crystal, symmetry, system, theory, magnetization M [μ_B/atom]
cubic Cs2CuF6K, Fm-3m, ε_biax = -2.4% in the (111) plane, PBEsol+D3(BJ), 0.20
trigonal FRuTe, P3m1, -, HSE06, 0.33
monoclinic S4VZr, P2/m, -, vdW-DF-C09, 0.16
tetragonal FeSiSn, I4/mmm, -, LAK, 0.41
trigonal Pt2Se4Te2Ti, P-3m1, uniaxially strained by -1% along [11-20], HSE06+D3(BJ), 0.03
orthorhombic MgMnPt2, Pmmm, external pressure of 1.5 GPa, PBEsol, 0.00
tetragonal AsCrOSi, P4/nmm, -, PBEsol, 0.00
orthorhombic Cu2Ta3TiV2, Pmm2, -, PBEsol, 0.10
orthorhombic Co5Ti, Cmmm, -, SOGGA11, 0.87
cubic HgV3, Pm-3n, -, LDA, 0.23
rhombohedral Mg2Ti3, R-3m, -, LDA, 0.35
orthorhombic Co2Fe2MnSc, Imm2, -, r2SCAN+rVV10, 1.92